Calculated properties

Within GGA-PBE, Pt3TeO6 [R3, No. 146] (remark: doubtful: it includes the strain energy of another functional's geometry) is found to have a formation energy of -0.15 eV atom⁻¹. Ti2PbBaO6 [Amm2, No. 38] was studied in r²SCAN, where its formation energy equals -2.97 eV atom⁻¹. HfSiC2 [Cm] was studied in GGA-PBE (remark: doubtful: it includes the strain energy of another functional's geometry), where its formation energy equals -0.09 eV atom⁻¹. Within GGA-PBE, SmMn4Ge2 [Pnnm] is found to have a formation energy of -0.27 eV atom⁻¹.